Calculated properties

Task: estimate the HSE06 result for Cd2MgSe3 [Cmc21] (+1% biaxial strain in the (001) plane).
Answer: theoretical band gap 2.17 eV

Task: estimate the LDA result for Zr2MgC [P63/mmc].
Answer: theoretical band gap 0.00 eV

Task: estimate the HSE06+D3(BJ) result for orthorhombic HgO.
Answer: theoretical band gap 2.61 eV
As measured, it has a band gap of 2.19 eV (photoconductivity).

Q: What does PBEsol give for Ga3AsS2 [Immm]?
A: The theoretical band gap is 0.00 eV.

Task: estimate the evGW0@r²SCAN result for AgMgInSe3 [Cm].
Answer: theoretical band gap 1.22 eV

Q: What does HSE06 give for AlB4N5 [I-4] (at 4 GPa)?
A: The theoretical band gap is 5.40 eV.

Q: What does r²SCAN+rVV10 give for CoPtSe4 [P2/m] (+3% uniaxial strain along [010])?
A: The theoretical band gap is 0.00 eV.

Task: estimate the LDA result for SnGaCo [F-43m].
Answer: theoretical band gap 0.00 eV

Q: What does HSE06 give for Ga2BiAs [P-4m2]?
A: The theoretical band gap is 0.00 eV.

Task: estimate the HLE16 result for AlNi2AgO4 [I-42m].
Answer: theoretical band gap 0.00 eV

Q: What does HISS give for ordered In0.5Ga0.5S0.75Se0.25 [Cm] (+1% biaxial strain in the (100) plane)?
A: The theoretical band gap is 2.01 eV.

Q: What does PBEsol+DMFT give for Ti6AgAl [P-6m2]?
A: The theoretical band gap is 0.00 eV.